According to MACE-MPA-0 (machine-learned potential), rhombohedral ZrMoN2 (No. 166) (remark: without LO-TO splitting) has a top zone-centre optical mode of 430 cm⁻¹.